We ran harmonic transition-state theory on rev-vdW-DF2 on ring scission of cyclo[CCHCHCHCH]* giving the open chain CHCHCHCCH* on Al-terminated NiAl(100) (remark: this method missed its lab check on barriers) and found that its log10 of the rate constant of the forward reaction in s⁻¹ at 200 °C is -2.0, its log10 of the rate constant of the forward reaction in s⁻¹ at 300 °C is 0.7, its log10 of the rate constant of the forward reaction in s⁻¹ at 400 °C is 2.5 and its common logarithm of the rate constant of the back reaction in s⁻¹ at 300 °C is -1.5.